Computed values

formula  space group  method  remark  energy relative to the P3221 structure [meV/atom]
wurtzite HgS  P63mc  HSEsol  doubtful: it includes the strain energy of another functional's geometry  -20.71